CGe2Si3 (space group Cmc2_1)
functional: DFT-PBEsol
volume per atom: 16.8 Å^3/atom

Al5Pd2Zr (space group I4/mmm)
functional: DFT-r2SCAN
volume per atom: 15.8 Å^3/atom

ordered Sr2Si0.5Ge0.5O4 (space group F222)
functional: DFT-r2SCAN
volume per atom: 15.7 Å^3/atom

Cs2InBiI6 (space group R3)
functional: DFT-r2SCAN
remark: doubtful
volume per atom: 49.4 Å^3/atom